{"compound": "CaNi4P2", "space_group": "P42/mnm", "system": "(221) surface, no spin", "method": "r²SCAN", "surface energy [J/m2]": 1.43}
{"compound": "Cu2SnSe2S", "space_group": "Cmc21", "system": "(010) surface", "method": "r²SCAN", "surface energy [J/m2]": 0.32}
{"compound": "Zr5MnSb2", "space_group": "I4/mcm", "system": "(110) surface", "method": "r²SCAN", "surface energy [J/m2]": 1.35}
{"compound": "tetragonal Sr2Nb5O9(100)", "space_group": "No. 123", "method": "r²SCAN", "surface energy [J/m2]": 1.33}
{"compound": "orthorhombic Dy2Co5B4(021)", "space_group": "No. 69", "method": "r²SCAN", "surface energy [J/m2]": 2.40}
{"compound": "orthorhombic Nb7Mo2(110)", "space_group": "No. 71", "method": "r²SCAN", "surface energy [J/m2]": 2.39}
{"compound": "triclinic Fe13Si2(10-1)", "space_group": "No. 2", "method": "r²SCAN", "surface energy [J/m2]": 2.49}
{"compound": "monoclinic lithium vanadium diphosphate (LiVP2O7)", "space_group": "No. 4", "system": "(100) facet", "method": "r2SCAN+rVV10", "surface energy [J/m2]": 1.01}
{"compound": "tetragonal Bi2PdO4(001)", "space_group": "No. 130", "method": "r²SCAN", "surface energy [J/m2]": 0.50}
{"compound": "PrAu2In4", "space_group": "Pnma", "system": "(101) surface", "method": "r²SCAN", "surface energy [J/m2]": 0.86}
{"compound": "SrZnBi2", "space_group": "Cmcm", "system": "(041) surface", "method": "r2SCAN+rVV10", "surface energy [J/m2]": 0.46}
{"compound": "TlSbF6", "space_group": "R-3m", "system": "(10-10) surface", "method": "r2SCAN+rVV10", "surface energy [J/m2]": 0.22}